Calculated properties

a ferroelectric o-phase (Pca21) HfO2 (001) layer between two grounded Ti-terminated TiN (111) contacts (8 cation planes thick, rock-salt TiN strained to fit the film, abrupt single-domain model, polarization counted from cubic fluorite, with 1/2 O added and 1/2 H added for each outermost cation at its top interface, polarized toward the top interface) was studied in PBEsol with a finer k-mesh on r2SCAN+rVV10 geometries (remark: not checked against measurements; includes any change in the interface's reconstruction), where its interfacial OH formation energy relative to the stoichiometric interface, with O2 and H2 at 0 K and no corrections equals -6.21 eV per OH added.